Computed values

Task: estimate the r2SCAN+U result for CaV4O10 in Pmm2.
Answer: nearest neighbours (V–O) 1.57 Å and nearest neighbours (Ca–O) 2.33 Å